Simulation summary

We ran r²SCAN+rVV10 on vanadium oxytrifluoride in Pca2$_1$, No. 29 and found that its VB1–VB2 splitting is 0.00 eV. We ran r²SCAN on CaHfTeO6 in P-31c and found that its VB1–VB2 splitting is 0.00 eV. We ran r²SCAN on O$_6$PtSr$_2$Zr in Fm$\bar{3}$m, No. 225 and found that its VB1–VB2 splitting is 0.00 eV. When rhombohedral LaAlO3 in R-3c is calculated with r²SCAN, the VB1–VB2 splitting is 0.01 eV. When IO$_2$SbSr in Cmcm, No. 63 is calculated with r²SCAN, the VB1–VB2 splitting is 0.88 eV. When KMoO3F in P21/m is calculated with r²SCAN, the VB1–VB2 splitting is 0.00 eV. When C$_{18}$H$_{18}$N$_2$O$_6$ in P$\bar{1}$, No. 2 is calculated with r²SCAN+rVV10, the VB1–VB2 splitting is 0.02 eV. When Ag$_2$CaF$_8$Hf in Pmmm, No. 47 is calculated with r²SCAN, the VB1–VB2 splitting is 0.00 eV. When NH4SCN in P21/c is calculated with r²SCAN+rVV10, the VB1–VB2 splitting is 0.00 eV. When AlReSi in P4/nmm, No. 129 is calculated with r²SCAN, the VB1–VB2 splitting is 0.09 eV. When C32H24N2O2 in P-1 is calculated with r²SCAN+rVV10, the VB1–VB2 splitting is 0.11 eV. When K2Ti2O3Se2 in C2/m is calculated with r²SCAN, the VB1–VB2 splitting is 0.08 eV. When elpasolite F$_6$HoNaRb$_2$ is calculated with r²SCAN, the VB1–VB2 splitting is 0.00 eV. When huntite-type yttrium gallium borate is calculated with r²SCAN, the VB1–VB2 splitting is 0.26 eV. When C$_4$H$_{11}$AuBIN$_2$ in P$\bar{1}$, No. 2 is calculated with r²SCAN+rVV10, the VB1–VB2 splitting is 0.75 eV. We ran r²SCAN on Ho$_2$O$_6$U in Immm, No. 71 and found that its VB1–VB2 splitting is 0.50 eV. When strontium gallium tantalate in C2/m, No. 12 is calculated with r²SCAN, the VB1–VB2 splitting is 0.00 eV. When SbOCl in P21/c is calculated with r²SCAN, the VB1–VB2 splitting is 0.00 eV. We ran r²SCAN on CaO$_5$Sn$_2$ in P$\bar{1}$, No. 2 and found that its VB1–VB2 splitting is 0.00 eV. When Mg3WO6 in R-3 is calculated with r²SCAN, the VB1–VB2 splitting is 0.11 eV. When Cs$_2$Mo$_3$O$_{12}$Zr in C2/c, No. 15 is calculated with r²SCAN, the VB1–VB2 splitting is 0.00 eV. We ran r²SCAN on Cr$_2$Cs$_3$NaO$_8$ in P$\bar{3}$m1, No. 164 and found that its VB1–VB2 splitting is 0.00 eV. When Li3BO3 in P21/c is calculated with r²SCAN, the VB1–VB2 splitting is 0.03 eV. We ran r²SCAN on AuLiO$_2$ in I4$_1$22, No. 98 and found that its VB1–VB2 splitting is 0.00 eV. We ran r²SCAN+rVV10 on GePtS$_3$ in C2/m, No. 12 and found that its VB1–VB2 splitting is 0.31 eV. When Li$_8$SSb$_2$ in Immm, No. 71 is calculated with r²SCAN, the VB1–VB2 splitting is 0.21 eV. We ran r²SCAN on SrPbCdO4 in P2/m and found that its VB1–VB2 splitting is 0.00 eV. When B$_{12}$C$_2$Ca in Imma, No. 74 is calculated with r²SCAN, the VB1–VB2 splitting is 0.14 eV. We ran r²SCAN+rVV10 on C$_{10}$H$_4$Cl$_8$N$_2$Zn in P4$_2$nm, No. 102 and found that its VB1–VB2 splitting is 0.00 eV. We ran r²SCAN on AgAlSe$_4$Sn in Imma, No. 74 and found that its VB1–VB2 splitting is 0.00 eV. When Ag$_3$Cl$_4$Cs in Cmmm, No. 65 is calculated with r²SCAN+rVV10, the VB1–VB2 splitting is 0.62 eV. We ran r²SCAN on CsF$_6$NaSi in P312, No. 149 and found that its VB1–VB2 splitting is 0.00 eV.